DFT results

crystal, symmetry, system, method, result
tetragonal SrRuO3, #140, +2.4% (100) biaxial strain, PET-OMat-S (machine-learned potential), E(ε) − E(0) 10.79 meV per atom; direction-averaged in-plane stress σ_ip (positive for tension) 5.690 GPa
orthorhombic Nb5Pb, #65, +1% (010) biaxial strain, DFT-HSE06, mean density of states in a window of roughly ±0.2 eV centred on E_F 0.636 states/eV per atom; E(ε) − E(0) 2.999 meV per atom; direction-averaged in-plane stress σ_ip (positive for tension) 2.422 GPa
tetragonal ScPtCu2, #123, -, r2SCAN-L, volume 14.9 Å^3/atom
B2 InY, Pm-3m, -, PET-MAD-S 1.6 (machine-learned potential), C11 50.13 GPa; C12 52.53 GPa; C44 40.95 GPa
Ge2SeTe, -, "free-standing 2D crystal, -1.5% equibiaxial in-plane strain", DFT-PBEsol, E(ε) − E(0) 4.627 meV per atom; avg. in-plane σ_2D (tension > 0) -1.101 N/m
monoclinic C3Si7, #8, +0.8% (001) biaxial strain, PET-OMat-S (machine-learned potential), volume 13.9 Å^3/atom
tetragonal CeSi2, #141, -, DFT-r2SCAN, mean density of states in a window of roughly ±0.2 eV centred on E_F 1.488 states/eV per atom
monoclinic CsTiSe2, #15, -1% (100) biaxial strain, DFT-PBEsol, volume 33.7 Å^3/atom